According to r2SCAN with the coupling to phonons, Hf$_6$BC$_5$ (#12) has a r2SCAN Sommerfeld coefficient of 7.47 mJ/(mol K²).
At the r2SCAN with the coupling to phonons level, fluorite-type PtGa$_2$ (#225) shows a r2SCAN Sommerfeld coefficient of 4.24 mJ/(mol K²).
According to r2SCAN with the coupling to phonons, LaCu$_2$P$_2$ (#139) has a r2SCAN Sommerfeld coefficient of 5.08 mJ/(mol K²).
According to r2SCAN with the coupling to phonons, Ti$_2$Pt$_{15}$Sn$_3$ (#166) has a r2SCAN Sommerfeld coefficient of 14.13 mJ/(mol K²).
At the r2SCAN with the coupling to phonons level, Na$_2$Pt$_3$Pb$_5$ (#36) shows a r2SCAN Sommerfeld coefficient of 19.78 mJ/(mol K²).
According to r2SCAN with the coupling to phonons, ZrTaB$_4$ (#191) has a r2SCAN Sommerfeld coefficient of 4.14 mJ/(mol K²).
At the r2SCAN with the coupling to phonons level, TlCu$_2$Se$_2$ (#139) shows a r2SCAN Sommerfeld coefficient of 6.49 mJ/(mol K²).
According to r2SCAN with the coupling to phonons, Zr2O (Pnnm) has a r2SCAN Sommerfeld coefficient of 3.57 mJ/(mol K²).